{"compound": "AlB2-type plutonium diboride", "space_group": "P6/mmm", "system": "[0001] axis strained uniaxially by +3%", "method": "HSE06", "remark": "not the ground state", "density of states within about 0.2 eV of the Fermi level [states/eV per atom]": 0.480, "spin polarisation near the Fermi level [%]": 17.03, "largest spin moment on one atom [μB]": 4.397}